Simulation summary

hybrid DFT (HSE06) predicts that CsAuI2Br in No. 139 has a theoretical energy band gap of 0.8 eV.
r²SCAN+rVV10 predicts that K2Pb2TeSe2 in No. 15 has a theoretical energy band gap of 1.3 eV.
DFT (r2SCAN) predicts that Cs2Rb7I9 in No. 38 has a ΔE vs. competing phases of 51 meV per atom.
hybrid DFT (HSE06) predicts that Cu2Zn2Al4Te9 in No. 5 has a theoretical direct band gap of 2.43 eV.
r²SCAN+U, quasi-harmonic to first order gives MnB2O4 in I-4 an orientation-averaged CLTE at 300 K calculated with r²SCAN+U of 4.7 10⁻⁶/K, an average linear CTE (300–1000 K, r2SCAN+U) of 6.8 10⁻⁶/K and a mean Grüneisen coefficient at 300 K using Hubbard-corrected r2SCAN of 0.95.
r²SCAN+U predicts that MgVCl4 in No. 10 has a ρ of 2.52 g/cm^3 and a ΔE vs. competing phases of 86 meV per atom.
r²SCAN+rVV10 predicts that HF in Cmcm has a V/N of 8 Å^3/atom.
DFT (r2SCAN) gives Ba2CuPdO4 in No. 11 a theoretical direct band gap of 0.66 eV.